Calculated properties

compound & space group & theory & remark & result \\
\hline
Ti5CuAl4 & P4/mmm & EAM (force field) & - & Voigt–Reuss–Hill shear modulus 25.63 GPa; Hill-averaged Young's modulus 69.12 GPa; elastic stiffness coefficient c11 133.4 GPa; elastic stiffness coefficient c12 44.10 GPa; elastic stiffness coefficient c13 64.14 GPa; elastic stiffness coefficient c33 82.60 GPa \\
Mg3Sc4Ta & P4/mmm & PET-OMat-S (machine-learned potential) & - & Voigt–Reuss–Hill shear modulus 24.02 GPa; Hill-averaged Young's modulus 62.73 GPa; elastic stiffness coefficient c11 102.2 GPa; elastic stiffness coefficient c12 8.87 GPa; elastic stiffness coefficient c13 48.03 GPa; elastic stiffness coefficient c33 71.59 GPa \\
TiTa2NbC2 & Pm & MACE-MPA-0 (machine-learned potential) & doubtful: the cell is unstable against strain in DFT & Voigt–Reuss–Hill shear modulus 91.08 GPa; Hill-averaged Young's modulus 240.9 GPa; polycrystalline Poisson's ratio ν (Hill average) 0.322; polycrystalline longitudinal elastic wave velocity v_l 5.715 km/s; transverse wave speed c_T in a polycrystalline solid 2.926 km/s; θ_D from the mean sound velocity 407.8 K \\
Nb6Mn4AgPd & No. 139 & SevenNet-0 (machine-learned potential) & - & Voigt–Reuss–Hill shear modulus 50.40 GPa; Hill-averaged Young's modulus 138.5 GPa; highest phonon frequency at q = 0 for the cell used in the calculation 241.3 1/cm; ΔE_mix vs. P4/mmm Nb3Mn2Pd and P4/mmm Nb3Mn2Ag -0.679 meV atom⁻¹; polycrystalline Poisson's ratio ν (Hill average) 0.374; polycrystalline longitudinal elastic wave velocity v_l 5.348 km/s \\
FeAlGe & No. 129 & PET-OMat-S (machine-learned potential) & - & Voigt–Reuss–Hill shear modulus 72.32 GPa; Hill-averaged Young's modulus 182.6 GPa; elastic stiffness coefficient c11 225.9 GPa; elastic stiffness coefficient c12 51.49 GPa; elastic stiffness coefficient c13 86.22 GPa; elastic stiffness coefficient c33 264.6 GPa \\
HfZr2PtS8 & No. 12 & PBEsol & - & Voigt–Reuss–Hill shear modulus 24.91 GPa; Hill-averaged Young's modulus 62.35 GPa; polycrystalline Poisson's ratio ν (Hill average) 0.252; polycrystalline longitudinal elastic wave velocity v_l 3.771 km/s; transverse wave speed c_T in a polycrystalline solid 2.172 km/s \\
Mg3Zn2HgS6 & No. 156 & PET-OMat-S (machine-learned potential) & - & Voigt–Reuss–Hill shear modulus 20.76 GPa; Hill-averaged Young's modulus 55.63 GPa; elastic stiffness coefficient c11 85.65 GPa; elastic stiffness coefficient c12 45.10 GPa; elastic stiffness coefficient c13 40.18 GPa; elastic stiffness coefficient c33 98.10 GPa \\
ordered Si0.5Ge0.5 & No. 58 & PET-OMAD-S (machine-learned potential) & - & Voigt–Reuss–Hill shear modulus 47.07 GPa; Hill-averaged Young's modulus 117.1 GPa; polycrystalline Poisson's ratio ν (Hill average) 0.244; empirically estimated Vickers hardness 7.108 GPa; polycrystalline longitudinal elastic wave velocity v_l 5.934 km/s; transverse wave speed c_T in a polycrystalline solid 3.455 km/s \\
HfSeH2 & No. 160 & PET-OMAD-S (machine-learned potential) & - & Voigt–Reuss–Hill shear modulus 95.15 GPa; Hill-averaged Young's modulus 227.5 GPa; elastic stiffness coefficient c11 269.9 GPa; elastic stiffness coefficient c12 59.81 GPa; elastic stiffness coefficient c13 45.80 GPa; elastic stiffness coefficient c33 277.6 GPa \\
Li2CaTiO4 & No. 121 & rigid-ion Morse (force field) & - & Voigt–Reuss–Hill shear modulus 26.03 GPa; Hill-averaged Young's modulus 71.36 GPa; elastic stiffness coefficient c11 229.5 GPa; elastic stiffness coefficient c12 87.28 GPa; elastic stiffness coefficient c13 65.74 GPa; elastic stiffness coefficient c33 77.55 GPa \\
LiPbNO & No. 160 & PET-OMat-S (machine-learned potential) & - & Voigt–Reuss–Hill shear modulus 33.26 GPa; Hill-averaged Young's modulus 85.08 GPa; elastic stiffness coefficient c11 143.4 GPa; elastic stiffness coefficient c12 49.86 GPa; elastic stiffness coefficient c13 26.61 GPa; elastic stiffness coefficient c33 100.2 GPa \\
MgHg4S3Te2 & I-4m2 & PBEsol & - & Voigt–Reuss–Hill shear modulus 13.01 GPa; Hill-averaged Young's modulus 35.90 GPa; elastic stiffness coefficient c11 77.13 GPa; elastic stiffness coefficient c12 30.64 GPa; elastic stiffness coefficient c13 43.98 GPa; elastic stiffness coefficient c33 57.27 GPa \\
Ti5Ru3 & P4/mmm & MACE-MPA-0 (machine-learned potential) & - & Voigt–Reuss–Hill shear modulus 83.18 GPa; Hill-averaged Young's modulus 217.6 GPa; elastic stiffness coefficient c11 357.8 GPa; elastic stiffness coefficient c12 94.51 GPa; elastic stiffness coefficient c13 112.3 GPa; elastic stiffness coefficient c33 349.0 GPa \\
CaMgGe & No. 194 & SevenNet-0 (machine-learned potential) & - & Voigt–Reuss–Hill shear modulus 18.55 GPa; Hill-averaged Young's modulus 48.78 GPa; elastic stiffness coefficient c11 84.72 GPa; elastic stiffness coefficient c12 49.91 GPa; elastic stiffness coefficient c13 28.84 GPa; elastic stiffness coefficient c33 44.80 GPa \\
Cu2InGaSe2S2 & Fmm2 & PBEsol & - & Voigt–Reuss–Hill shear modulus 28.34 GPa; Hill-averaged Young's modulus 75.40 GPa; highest phonon frequency at q = 0 for the cell used in the calculation 324.2 1/cm; ΔE_mix vs. I-42m Cu2InGaS4 and I-42m Cu2InGaSe4 6.848 meV atom⁻¹; polycrystalline Poisson's ratio ν (Hill average) 0.330; polycrystalline longitudinal elastic wave velocity v_l 4.608 km/s \\
InGa3Al2Sb6 & No. 21 & PET-OMAD-S+D3(BJ) (machine-learned potential) & - & Voigt–Reuss–Hill shear modulus 25.82 GPa; Hill-averaged Young's modulus 66.47 GPa; polycrystalline Poisson's ratio ν (Hill average) 0.287; empirically estimated Vickers hardness 3.899 GPa; polycrystalline longitudinal elastic wave velocity v_l 4.017 km/s; transverse wave speed c_T in a polycrystalline solid 2.196 km/s \\